Formula & Space group & System & Functional & Remark & Result & expt. \\
\hline
B2PSb & R3m, #160 & external pressure of 8 GPa & r2SCAN & - & computed band gap 0.4 eV & - \\
Pd3Nb2S8 & Pbam, #55 & - & BLYP & - & computed band gap 0.7 eV & - \\
GaAlBi2 & P-4m2 & - & PBE+D3 & - & mean atomic volume 33 Å³ per atom & - \\
t-ZrO2 & - & uniaxial strain ε = +3% along [110] & PBEsol & doubtful & static relative permittivity 82 & unstrained ZrO2 (tetragonal, P42/nmc): static permittivity = 26 (ceramic, 298 K, at 100 kHz) \\
WMoP2Br2 & P-6m2, #187 & external pressure of 4 GPa & r2SCAN+rVV10 & - & near-Fermi-level density of states (DOS, window half-width ≈ 0.2 eV) 0.822 states/eV per atom & - \\
Fe3Pt4Ni5 & Amm2, #38 & biaxially strained by +4.5% in the (010) plane, cell otherwise fixed & PBEsol & - & magnetic moment 1.2 Bohr magnetons per atom & - \\
Pb2BiVO6 & P4/mmm, #123 & - & PBE+U & not the ground state & magnetic moment 0.1 Bohr magnetons per atom & - \\
K4Ag2AsBi & Amm2 & -1.5% biaxial strain in the (001) plane & TPSS & - & computed band gap 1.2 eV & - \\